First-principles data

crystal & space group & case & method & remark & result \\
\hline
trigonal LiTi₃Se₆ & P3̄m1, trigonal & - & PBE+D3(BJ) & - & density of electronic states g(E) within roughly 0.4 eV on either side of the Fermi level 0.414 states/eV per atom \\
Cs2AgInCl2F4 & I4/mmm & - & r²SCAN & - & density 4.586 g/cm³; mean NN distance 2.451 Å; a-axis lattice constant 6.788 Å; c-axis lattice parameter 9.987 Å; mean bond length at the Cl site for 2-fold coordination 2.497 Å; mean bond length at the F site for 2-fold coordination 2.400 Å \\
(001) monoclinic CuAl₅ surface & P2/m, monoclinic & 13.3 Å thin film & EAM (force field) & - & surface energy per unit area 0.92 J m-2 \\
double perovskite Ba₂MnMoO₆ & - & Rb atom occupying a Ba lattice site (RbBa), with 25% rubidium & GGA-PBEsol & - & density of electronic states g(E) within roughly 0.4 eV on either side of the Fermi level 0.295 states/eV per atom; spin polarization near EF 7.21 %; net spin magnetisation per cell 6.037 Bohr magnetons; largest single-site spin moment (m_max) 3.023 Bohr magnetons \\
orthorhombic PdNiGeSi & Pmc2₁, orthorhombic & - & GGA-PBE & - & density of electronic states g(E) within roughly 0.2 eV on either side of the Fermi level 0.267 states/eV per atom \\
trigonal LuGaO₃ & P3m1, trigonal & Zr atom occupying a Lu lattice site (ZrLu), doped with 25% zirconium, biaxially strained by -3.6% in the ordered crystal's own (0001) plane & GGA-PBEsol & - & a-axis lattice constant 3.184 Å; c-axis lattice parameter 7.207 Å; average distance from the impurity site to the 6 nearest atoms 2.101 Å; volumetric strain based on volume per atom 6.729 % \\
trigonal GeSi₅ & P3m1, trigonal & neutral Si monovacancy (VSi) (site 4 of 10), 48-atom supercell, Si-rich conditions & PET-OMat-S (machine-learned potential) & - & E_form 3.23 eV \\
triclinic SnGeSi₂O₈ & P1, triclinic & - & GGA-PBE & doubtful & mean bond length at the Ge site for 4-fold coordination 1.763 Å \\